DFT results

Calculations on TiSiS4 [I41/amd] with GLLB-SC yield a hole mass (harmonic mean over directions) of 1.057 m_e.
Calculations on HfPt₂Ga [P6₃/mmc, #194] ((112̄0) plane strained biaxially by +0.75%) with DFT-PBEsol yield a volume of 17 Å³ per atom.
Calculations on PbSi₃CGe₃ [Pmm2, #25] ((100) plane strained biaxially by +2.4%) with DFT-HSE06 yield a volume of 21 Å³ per atom.
With DFT-PBEsol, we obtain for La₃C [R3̄m, #166] (lattice parameters set to Y₃C values) a theoretical band gap of 0.0 eV.
With DFT-r2SCAN, we obtain for TiMo₅Ir₂ [P4̄m2, #115] a density of states within about 0.2 eV of the Fermi level of 0.930 states/eV per atom.
With HSE12, we obtain for Ba₄Te₃Se [Pm3̄m, #221] (lattice parameters set to Ba₄PoTe₃ values) a theoretical band gap of 2.8 eV.
Calculations on Na₂MgSiTe₄ [I4̄, #82] with DFT-r2SCAN (remark: doubtful: it relaxed to a cell whose proportions differ from the given one's by over 8%) yield a lowest optical phonon at the zone centre (negative if imaginary) of 34.61 cm⁻¹.
With PET-OMat-S (machine-learned potential), we obtain for Mg₃HgRhNi [C2, #5] a shear modulus (Hill average) of 26.16 GPa, a Young's modulus (Hill average) of 67.40 GPa, a highest zone-centre vibration of the computed cell of 309.2 cm⁻¹, an energy of mixing from Mg4RhNi and Hg4RhNi in the I422 structure of -46.64 meV/atom, a Poisson's ratio (Hill average) of 0.288 and a longitudinal speed of sound in a polycrystal of 3.655 km/s.